First-principles data

r²SCAN ΔSCF run on CuAu-type InGaAs2, substitutional zinc impurity at the gallium site next to a substitutional tellurium impurity at the arsenic site, In and Ga in alternate (001) planes (the real alloy is mostly random), charge 0, atom: Te with 1 Ga at 2.69 Å, 1 Zn at 2.74 Å and 2 In at 2.82 to 2.83 Å, part of the defect (remark: such values missed their lab check, which had only other elements; one k-point can split like atoms by about 0.3 eV) finished: Te 3d core-level binding energy shift relative to substitutional Te on the As site in charge state +1 = -0.39 eV, initial-state Te 3d binding-energy shift with respect to the Te_As defect with charge +1 = -0.43 eV, Te 3d XPS shift due to final-state effects (referenced to tellurium substituting for arsenic in the +1 charge state) = 0.04 eV
HSE06 ΔSCF on r²SCAN geometries run on zinc-blende CdTe (F-43m), Bi on Cd's site, charge +1, atom: Te with 3 Cd at 2.88 Å and 1 Bi at 3.02 Å, 3.0 Å from the defect (remark: such values missed their lab check, which had only other elements) finished: Te 3d core-level binding energy shift from the defect-free crystal = 0.32 eV